First-principles data

| Crystal | Space group | Functional | Alloy formation enthalpy from the P1 parent compounds K2Ag2TiS4 and K2Li2TiS4 [meV per atom] |
|---|---|---|---|
| K4Li3AgTi2S8 | #1 | PBEsol | -1.708 |